Calculated properties

dimerized Si0.5Ge0.5(100) (2×1) with one Cl adsorbed on every dimer atom, one impact of a neutral 25 eV Ar atom, incident along the normal, aimed at a point 0.1 Å from the middle of the widest gap between the top atoms, on a line that passes 1.85 Å from Ge 1.2 Å below the top and 0.23 Å from Ge 2.5 Å below the top, slab at 0 K, depths below the host's highest atom, negative above it / r2SCAN molecular dynamics (remark: one trajectory, not a mean) / projectile kinetic energy at 37.1 fs 23.78 eV / projectile kinetic energy at 43.3 fs 21.30 eV / projectile kinetic energy at 57.2 fs 3.41 eV / projectile kinetic energy at 70.1 fs 1.10 eV / projectile kinetic energy at 129.8 fs 2.47 eV / projectile kinetic energy at 183.8 fs 2.42 eV
fluorinated monoclinic HfO2(-111), with 18.3 F per nm², one impact of a neutral 15 eV Ar atom, incident along the normal, aimed at a point 0.1 Å from the highest atom, which is F, on a line that passes 0.08 Å from F 1.8 Å above the top and 0.69 Å from Hf at the top, slab at 0 K, depths below the host's highest atom, negative above it / r2SCAN molecular dynamics (remark: the total energy wasn't well conserved; one trajectory, not a mean) / projectile kinetic energy at 108.1 fs 0.53 eV
W(100) without adsorbates, one impact of a neutral 25 eV He atom, perpendicular impact on a slab at 0 K, lateral offsets of 1.29 and 1.64 Å from two uppermost W atoms, depth positive below the highest host atom and negative above / r2SCAN molecular dynamics (remark: one trajectory, not a mean) / projectile kinetic energy at 0.4 fs 24.95 eV / projectile kinetic energy at 2.3 fs 24.81 eV / projectile kinetic energy at 4.1 fs 24.45 eV / projectile kinetic energy at 6 fs 23.50 eV / projectile kinetic energy at 8 fs 20.13 eV / projectile kinetic energy at 10.2 fs 16.61 eV
Si(100)-(2×1) surface with all dimers doubly occupied by Cl (one per dimer atom), one impact of a neutral 15 eV Ar atom, incident along the normal, aimed at a point 0.1 Å from the highest atom, which is Cl, on a line that passes 0.10 Å from Cl 1.9 Å above the top and 0.67 Å from Si at the top, slab at 0 K, depths below the host's highest atom, negative above it / r2SCAN molecular dynamics (remark: one trajectory, not a mean) / projectile kinetic energy at 103.6 fs 0.40 eV / projectile kinetic energy at 145.6 fs 0.39 eV